PW91 run on ordered AlP0.25As0.75 in Cm (remark: doubtful) finished: mean electron mass = 0.32 m_e
LDA run on CaCdF4 in R-3m, +0.75% biaxial strain in the (10-10) plane finished: mean electron mass = 0.54 m_e
r2SCAN run on AlGaHfMoO8 in Cm, +1.2% biaxial strain in the (010) plane finished: mean electron mass = 2.00 m_e
mBJ run on TiO2 in P42/nmc finished: mean electron mass = 1.05 m_e; vs experiment: TiO2 (anatase, I41/amd): electron mass = 1 m_e (single crystal)
SCAN run on KSbS2 in C2/c finished: mean electron mass = 0.48 m_e
r2SCAN run on Pb2TiSnO6 in Pmm2 finished: mean electron mass = 0.71 m_e
PBE run on MoS3, sheet, +1.5% uniaxial strain along a shortest lattice vector, other dimensions held (remark: doubtful: the cells may differ in a second way, such as a distortion that only some of them made, so their differences needn't come from the stated change) finished: mean electron mass = 1.84 m_e
r2SCAN run on Mg2HfSiO6 in R3 finished: mean electron mass = 0.63 m_e
PBE+D3(BJ) run on ordered Ge0.2Si0.8C in Cm, at 8 GPa (remark: doubtful) finished: mean electron mass = 0.30 m_e
r2SCAN+D3(BJ) run on stishovite (silica) in P42/mnm finished: mean electron mass = 0.45 m_e; vs experiment: SiO2 (amorphous): electron mass = 0.5 m_e (film, tunnelling effective mass, thermally grown thin oxide, Fowler-Nordheim tunnelling)
LAK run on ordered Hf0.5Ti0.5O2 in Pmmm (remark: doubtful) finished: mean electron mass = 0.95 m_e
rev-vdW-DF2 run on niobium oxytrichloride in P-421m, +1.2% uniaxial strain along [100] (remark: doubtful: the differences between the cells may be largely numerical noise or rounding) finished: mean electron mass = 6.71 m_e
PBE run on ordered SnS1.25Se0.75 in R3m, +1.6% biaxial strain in the (0001) plane, other dimensions held finished: mean electron mass = 0.37 m_e
r2SCAN+rVV10 run on SnPtS4 in P-3m1, +1% biaxial strain in the (0001) plane finished: mean electron mass = 0.44 m_e
LDA run on MgSn3O4 in P4mm finished: mean electron mass = 0.44 m_e
PBE run on In2ClBr in P4/mmm (remark: doubtful) finished: mean electron mass = 0.18 m_e
PBEsol+D3 run on 2H-tin disulfide, -0.8% biaxial strain in the (0001) plane finished: mean electron mass = 0.35 m_e
PBE run on Pb2SeSO6 in Pm finished: mean electron mass = 0.51 m_e
PBE run on Ba2SrTi2SnO9 in Cmmm (remark: doubtful) finished: mean electron mass = 1.51 m_e
AM05 run on ScGe2TaO6 in Fm-3m finished: mean electron mass = 0.28 m_e
LDA run on SeBr in Aea2 finished: mean electron mass = 0.65 m_e
rVV10 run on WMoO6 in Pmc21 finished: mean electron mass = 0.87 m_e
PBE+D3(BJ) run on ordered Sn0.75Si0.25O2 in Pmm2 finished: mean electron mass = 0.21 m_e
PBEsol run on cesium lead bromide in Amm2, +1.2% uniaxial strain along [010] finished: mean electron mass = 0.22 m_e
r2SCAN run on Cs2SiCl2F4 in I4/mmm, +1% biaxial strain in the (110) plane finished: mean electron mass = 0.51 m_e
PBE run on Na12Au2CuAgO8 in Amm2, -3% biaxial strain in the (001) plane, other dimensions held finished: mean electron mass = 1.11 m_e
PBE run on ordered In0.5Al0.5P in P3m1 (remark: doubtful) finished: mean electron mass = 0.14 m_e
PBEsol run on Ge2N2O in Cc, +1% uniaxial strain along [010], other dimensions held finished: mean electron mass = 0.31 m_e
rSCAN run on BiScO3 in P3m1 finished: mean electron mass = 0.35 m_e
PBEsol run on In2GaAlO6 in Cm, +2% biaxial strain in the (001) plane finished: mean electron mass = 0.21 m_e
PBEsol run on ordered In0.8Al0.2P0.4As0.6 in C2 finished: mean electron mass = 0.03 m_e
SCAN run on ScIn3B2N6 in Cm finished: mean electron mass = 0.21 m_e